Calculated properties

crystal & space group & case & functional & metalens zone efficiency at 633 nm [%] \\
\hline
cadmium beryllium telluride (Cd3BeTe4) & P-43m & gap: HSE06, wavelength: 633, pitch: 285, height: 260 & Meep, on r2SCAN+rVV10 with the gap of HSE06 & 58.5 \\
Ge3Mg2O8 & P4332 & - & Meep, on r2SCAN+rVV10 with the gap of HSE06 & 15.5 \\
HInO4Se & P-1 & - & Meep, on r2SCAN with the gap of HSE06 & 17 \\
bismuth titanium oxide (Bi2TiO5) & Cmc21 & - & Meep, on r2SCAN+rVV10 with the gap of HSE06 & 44.9 \\